| Compound | Case | Method | Remark | Result |
|---|---|---|---|---|
| monoclinic HfO2 | Bi_{Hf}, N↑ − N↓ equivalent to 0 μB at q = +1 and 1 μB at q = 0 | DD-r2SCAN | one charge is never the lowest (negative U); such values missed their lab check | vertical transition energy for radiative electron capture, initial charge state +1 2.80 eV; E_abs for electron photoemission to the conduction band from q = 0 (vertical) 5.12 eV |
| Si | In_{Si}, N↑ − N↓ equivalent to 1 μB at q = 0 and 0 μB at q = -1 | HSE | depends on the cell's size; such energies were too low in their lab check | vertical transition energy for radiative electron capture, initial charge state 0 0.97 eV; E_abs for electron photoemission to the conduction band from q = -1 (vertical) 1.05 eV; Eem for hole capture at q = -1 (vertical, if radiative) 0.09 eV; vertical optical ionization energy, hole to the valence band, initial charge state 0 0.17 eV |
| beta-Si3N4 | Au_{Si}, μ_tot(q = -1) = 0 μB, μ_tot(q = -2) = 1 μB, q = -1 in a metastable atomic configuration | HSE | a lower electronic state was found; such energies were too low in their lab check | vertical transition energy for radiative electron capture, initial charge state -1 2.97 eV; E_abs for electron photoemission to the conduction band from q = -2 (vertical) 4.28 eV; Eem for hole capture at q = -2 (vertical, if radiative) 1.49 eV; vertical optical ionization energy, hole to the valence band, initial charge state -1 2.80 eV |
| 4H-SiC | Au_{i}, μ_tot(q = +1) = 0 μB, μ_tot(q = 0) = 1 μB, q = +1 in a metastable atomic configuration | HSE | one charge is never the lowest (negative U); such energies were too low in their lab check | vertical transition energy for radiative electron capture, initial charge state +1 0.43 eV; E_abs for electron photoemission to the conduction band from q = 0 (vertical) 1.82 eV; Eem for hole capture at q = 0 (vertical, if radiative) 1.32 eV; vertical optical ionization energy, hole to the valence band, initial charge state +1 2.71 eV |